{"formula": "Sr3Al2SnGe (100) surface", "sg": "No. 44", "case": "t_film = 6.5 Å", "xc": "PBEsol", "surface formation energy [J/m²]": 0.91}
{"formula": "CoPtCu2 (110) surface", "sg": "No. 99", "case": "t_film = 5.6 Å", "xc": "EAM (force field)", "surface formation energy [J/m²]": 2.11}
{"formula": "In3GaNAs3", "sg": "Cm", "case": "(010) surface, 10.1 Å film", "xc": "PET-OMat-S (machine-learned potential)", "surface formation energy [J/m²]": 0.35}
{"formula": "ZrMoGe (100) surface", "sg": "No. 62", "case": "t_film = 14.0 Å", "xc": "HSE06", "remark": "doubtful: it includes the strain energy of another functional's geometry", "surface formation energy [J/m²]": 2.90}
{"formula": "Cd2OSe", "sg": "I-42d", "case": "(110) surface, 7.9 Å film", "xc": "PBEsol", "surface formation energy [J/m²]": 0.50}
{"formula": "PuTe", "sg": "Fm-3m", "case": "(110) surface, 8.7 Å film", "xc": "r2SCAN", "remark": "doubtful: it includes the strain energy of another functional's geometry", "surface formation energy [J/m²]": 0.48}
{"formula": "In3NP2 (100) surface", "sg": "No. 44", "case": "t_film = 7.9 Å", "xc": "r2SCAN+D3(BJ)-ATM", "surface formation energy [J/m²]": 0.86}
{"formula": "AuCu4 (101) surface", "sg": "No. 139", "case": "t_film = 10.7 Å", "xc": "PET-OMat-S (machine-learned potential)", "surface formation energy [J/m²]": 1.33, "measured": "Cu0.8Au0.2 (alloy): mean surface energy = 1.16 J/m² (1123 K)"}
{"formula": "CoCu2Al (010) surface", "sg": "No. 12", "case": "t_film = 6.7 Å", "xc": "PET-OMat-S (machine-learned potential)", "surface formation energy [J/m²]": 1.92}
{"formula": "GdRu2B2 (010) surface", "sg": "No. 70", "case": "t_film = 4.4 Å", "xc": "optPBE-vdW", "remark": "doubtful: it includes the strain energy of another functional's geometry", "surface formation energy [J/m²]": 1.92}
{"formula": "Pd2Ni3GeSi3 (010) surface", "sg": "No. 38", "case": "t_film = 21.5 Å", "xc": "r2SCAN", "remark": "doubtful: it includes the strain energy of another functional's geometry", "surface formation energy [J/m²]": 1.56}
{"formula": "Ba4GaO (110) surface", "sg": "No. 31", "case": "t_film = 12.4 Å", "xc": "LDA", "remark": "doubtful: it includes the strain energy of another functional's geometry", "surface formation energy [J/m²]": 0.45}
{"formula": "FeCr2Se4 (110) surface", "sg": "No. 12", "case": "t_film = 17.0 Å", "xc": "mBEEF", "remark": "doubtful: it includes the strain energy of another functional's geometry", "surface formation energy [J/m²]": 0.51}
{"formula": "tsumgallite (HGaO2)", "case": "(010)-oriented surface, t_film = 7.4 Å", "xc": "PBEsol", "surface formation energy [J/m²]": 1.37}
{"formula": "Cs3H2F (100) surface", "sg": "No. 139", "case": "t_film = 4.3 Å", "xc": "LDA", "surface formation energy [J/m²]": 0.30}
{"formula": "Pt2NiCu3 (100) surface", "sg": "No. 12", "case": "t_film = 15.6 Å", "xc": "r2SCAN", "surface formation energy [J/m²]": 2.08}
{"formula": "WRuCu2Al6", "sg": "Amm2", "case": "(010) surface, 6.4 Å film", "xc": "r2SCAN+SOC", "remark": "doubtful: it includes the strain energy of another functional's geometry", "surface formation energy [J/m²]": 1.47}
{"formula": "CsYSnCl6 (11-20) surface", "sg": "No. 149", "case": "t_film = 3.6 Å", "xc": "PBEsol", "surface formation energy [J/m²]": 0.18}
{"formula": "AgZn2GaS4 (100) surface", "sg": "No. 121", "case": "t_film = 8.2 Å", "xc": "PBEsol", "surface formation energy [J/m²]": 0.79}
{"formula": "Ru2CoNi2Al3 (11-20) surface", "sg": "No. 160", "case": "t_film = 10.2 Å", "xc": "BLYP", "remark": "doubtful: it includes the strain energy of another functional's geometry", "surface formation energy [J/m²]": 1.49}
{"formula": "CsCuBr3 (100) surface", "sg": "No. 139", "case": "t_film = 7.3 Å", "xc": "r2SCAN", "surface formation energy [J/m²]": 0.14}
{"formula": "CdZn3Se3Te", "sg": "P3m1", "case": "(11-20) surface, 6.2 Å film", "xc": "PET-OMat-S (machine-learned potential)", "surface formation energy [J/m²]": 0.17}
{"formula": "Hf2Zr2NbN5 (110) surface", "sg": "No. 107", "case": "t_film = 6.7 Å", "xc": "PBEsol", "surface formation energy [J/m²]": 1.64}
{"formula": "Zr2Pt2AlBi (110) surface", "sg": "No. 122", "case": "t_film = 6.7 Å", "xc": "r2SCAN+SOC", "remark": "doubtful: it includes the strain energy of another functional's geometry", "surface formation energy [J/m²]": 1.71}
{"formula": "rutile MoO2", "sg": "P42/mnm", "case": "(110) surface, 3.5 Å film", "xc": "r2SCAN", "surface formation energy [J/m²]": 1.73}
{"formula": "In2Ga3PAs4 (010) surface", "sg": "No. 44", "case": "t_film = 10.2 Å", "xc": "PET-OMat-S+D3(BJ) (machine-learned potential)", "surface formation energy [J/m²]": 0.77}
{"formula": "Ni2AuSn2Sb2 (10-11) surface", "sg": "No. 166", "case": "t_film = 7.3 Å", "xc": "SG4", "remark": "doubtful: it includes the strain energy of another functional's geometry", "surface formation energy [J/m²]": 0.74}
{"formula": "SrAuZnSi2 (100) surface", "sg": "No. 119", "case": "t_film = 6.4 Å", "xc": "N12", "remark": "doubtful: it includes the strain energy of another functional's geometry", "surface formation energy [J/m²]": 1.06}
{"formula": "MgPd8", "sg": "I4/mmm", "case": "(110) surface, 11.7 Å film", "xc": "SCAN+rVV10", "remark": "doubtful: it includes the strain energy of another functional's geometry", "surface formation energy [J/m²]": 1.98}
{"formula": "SrRhSn (100) surface", "sg": "No. 129", "case": "t_film = 11.2 Å", "xc": "MS-PBEl", "remark": "doubtful: it includes the strain energy of another functional's geometry", "surface formation energy [J/m²]": 0.67}
{"formula": "La2Pd4InAl (10-10) surface", "sg": "No. 164", "case": "t_film = 11.7 Å", "xc": "PBEsol", "surface formation energy [J/m²]": 1.45}
{"formula": "tetragonal GdNbO4 (001) surface", "case": "t_film = 11.0 Å", "xc": "r2SCAN", "remark": "doubtful: it includes the strain energy of another functional's geometry", "surface formation energy [J/m²]": 0.94}